| Formula | Case | Functional | Remark | Result |
|---|---|---|---|---|
| c-Si | zinc at an interstitial site, minimum-energy geometry along the jump path | HSE06 | the same calculation in r2SCAN missed its lab check | relaxation volume (charge 0) 10.3 Å³ |
| surface dissociation step CH₃NH* + * → CH₂NH* + H* on Al/Rh-terminated RhAl(110) | - | RPBE//rev-vdW-DF2 | - | activation barrier from the adsorbed reactant 0.93 eV |